{"formula": "elementary step HCN* + * → CH* + N* on tetragonal MoSi₂(112) with Si termination", "xc": "rev-vdW-DF2", "remark": "the surface itself rearranges", "C-N bond length in the transition state (breaking bond) [Å]": 2.15, "transition-state imaginary-mode wavenumber with immobile slab atoms, sign dropped [cm^-1]": 278, "q_ads(TS), net Bader charge [e]": -2.74, "zero-point energy correction to the forward activation energy [eV]": -0.07}
{"formula": "ZnInGaO4", "sg": "R3m", "case": "Pt on Zn's site, with the pure elements as reservoirs", "xc": "rev-vdW-DF2 with HSE06 band edges", "remark": "not checked against measurements", "defect formation energy E^f for a mid-gap Fermi level [eV]": 3.79, "thermodynamically stable charge state at E_F = E_VBM + E_g/2 [e]": 1}
{"formula": "amorphous Si3N4 with 4.3 NH2 and 4.3 NH per nm²", "case": "reaction [C6H4S]H* + RuO4 → [C6H4S]ORuO2(OH)* at a full inhibitor layer of benzenethiol (bound by PhSH + NH2* → C6H5S* + NH3; 3.4 per nm²), 1.16 nm² cell, gas at 10 Pa", "xc": "transition-state theory on rev-vdW-DF2//r2SCAN+rVV10", "remark": "not checked against measurements; its edge-sharing tetrahedra may be unusually reactive; one patch of a glass that a learned potential made; the slab has a lower form; with estimated vibrations", "Arrhenius activation energy of the surface reaction starting from the adsorbed state at 250 °C [eV]": 0.64, "log10(k/s⁻¹) from the adsorbed state at 250 °C": 5.9, "common logarithm of the rate coefficient for the reverse process (per second) at 250 °C": -2.6, "log10 of the reactive sticking coefficient at 250 °C": -7.7}
{"formula": "AlCl₃ on GaN(0001) with 0.75 F per top Ga atom", "case": "0.95 intact molecules per nm²", "xc": "HSE06-D3//r2SCAN+rVV10", "remark": "not checked against measurements; partly dissociated, with a bond stretched by over 18%; the slab has an unscreened polarization field; counts from the monomer, though the vapour can be largely dimers; at best metastable, as a reacted form is lower in r2SCAN+rVV10; a bond of the surface opens", "ΔE_ads (negative means binding) [eV]": -3.70}
{"formula": "the reaction SiH3OC(CH3)(CHC(CH3)(O))* → acac* + SiH3* on Co/Si-terminated CoSi2(110)", "case": "acac: acetylacetonate", "xc": "RPBE//rev-vdW-DF2", "remark": "a lower, chelated state may have been missed; it probably has a faster way to split", "activation energy from the adsorbed reactant [eV]": 1.11}
{"formula": "V_O–F complex near the a-HfO₂/a-InGaZn₄O₇ interface", "case": "0.2 Å deep in a-HfO₂, measured from interface 1", "xc": "HISS", "remark": "one site in one model; shallow levels aren't counted", "charge state stable throughout the band gap of amorphous InGaZn₄O₇ [e]": 1}
{"formula": "4H-SiC", "sg": "P6₃mc, No. 186", "case": "iron dopant on a silicon site (FeSi), 4H polytype, charge -1, spin 5/2, on the hexagonal site of Si, about C3v symmetry, nucleus: C with 4 Si at 1.88 to 1.89 Å, 4.76 Å from the atom with the most spin, mean of 3 alike", "xc": "DD-PBE0 on HSE06 geometries", "isotropic ¹³C hyperfine coupling constant [MHz]": 2.12, "axial component b of the carbon-13 hyperfine tensor (A∥ = a + 2b) [MHz]": 0.45, "N↑ − N↓ in the atom's Voronoi cell [electrons]": 0.015}
{"formula": "OH-terminated amorphous SiO₂ (4.1 OH nm⁻²)", "case": "reaction O-H* + MoCp2H2 → O-MoH(C5H5)2* + H2 (MoCp2H2 = bis(cyclopentadienyl)dihydridomolybdenum) at a full inhibitor layer of (dimethylamino)trimethylsilane (bound by SiMe3(NMe2) + H* → SiC3H9* + C2H7N; 2.8 per nm²), at a gas pressure of 10 Pa, in a 1.45 nm² simulation cell", "xc": "transition-state theory on r2SCAN+rVV10", "remark": "not checked against measurements; from a constrained structure, not a true saddle; one patch of a glass that a learned potential made; the slab has a lower form; with estimated vibrations", "lg(r_net / s⁻¹) per site, competing pathways excluded, T = 150 °C": -37.0, "lg(r_net / s⁻¹) per site, competing pathways excluded, T = 250 °C": -30.0, "lg(r_net / s⁻¹) per site, competing pathways excluded, T = 350 °C": -25.2}
{"formula": "reaction Ru(PhEt)(chd)* → Ru(cyclo[CH2CHCHCHCHCH])(PhEt)* + H* on Ru(0001) precovered with 1.3 PhEt per nm²", "case": "1.59 nm² cell, PhEt: ethylbenzene, chd: 1,3-cyclohexadiene", "xc": "rev-vdW-DF2", "remark": "this method missed its lab check on clean surfaces' barriers; any barrier to entering the layer is left out", "energy of the activated complex relative to the reactant in the gas phase [eV]": -0.54}
{"formula": "CH₂CHCH(CH₂)O adsorbed on the Mo(110) surface", "xc": "RPBE//rev-vdW-DF2", "remark": "the same calculation in rev-vdW-DF2 missed its lab check", "E_form (ref. CH₄(g), H₂O(g), H₂(g)) [eV]": 4.10}
{"formula": "a-In–Ga–Zn–O with cation ratio In:Ga:Zn = 4:2:3", "case": "O atom (bonded to 1 In and 2 Zn; to 2 In and 2 Zn without the defect; 2.02 Å from the defect) at interstitial H (charge -1; as a hydroxyl; nearest metals Zn at 2.4 Å, Ga at 2.5 Å, Zn at 3.0 Å, In at 3.2 Å and Ga at 3.3 Å)", "xc": "r2SCAN", "remark": "not checked against measurements; a learned potential made the glass; it may ionize in a larger cell; metals trap two of the electrons, and in HSE06 such forms are almost never as stable as charge +1; includes a lasting rearrangement of the glass; without the cell's charged background, about 0.2 eV higher per unit of positive charge; with the core hole its sign may differ", "initial-state ΔBE(O 1s) vs. the O mean in the defect-free film [eV]": -0.56, "initial-state contribution to the O 1s binding energy shift, referenced to the same atom with no defect present [eV]": -0.50}
{"formula": "SiH₂Cl₂ on Si-terminated tetragonal WSi₂(112)", "xc": "detailed balance with unit sticking on optB88-vdW//rev-vdW-DF2", "remark": "the same calculation in rev-vdW-DF2 missed its lab check on binding energies", "base-10 logarithm of the desorption rate constant in s⁻¹ at 200 °C": 11.4, "base-10 logarithm of the desorption rate constant in s⁻¹ at 300 °C": 12.0, "base-10 logarithm of the desorption rate constant in s⁻¹ at 400 °C": 12.4}